DFT results

Compound & Symmetry & System & Theory & Remark & Result \\
\hline
ordered ZnS0.5Se0.25Te0.25 & P3m1, trigonal & P3m1 ordered phase, 10% dissimilar pairs & r²SCAN & - & theoretical E_gap 0.72 eV \\
AuInSn & Cm & - & PBEsol & doubtful: it includes the strain energy of another functional's geometry & heat of formation -0.20 eV atom⁻¹ \\